| crystal | method | remark | result |
|---|---|---|---|
| the reaction cyclo[C(C)CCHC(CC)CHCH]* → CCHC(CC)CHCHCC* on Ru(0001) | rev-vdW-DF2 | this method missed its lab check | activation energy from the adsorbed reactant 1.07 eV |
| Al(CH3)F2(a) → Al(CH3)F(a) + F(a) on the Mo(110) facet | optB88-vdW//rev-vdW-DF2 | the same calculation in rev-vdW-DF2 missed its lab check | activation energy from the adsorbed reactant 0.58 eV; TS energy vs. gas-phase reactant -1.27 eV |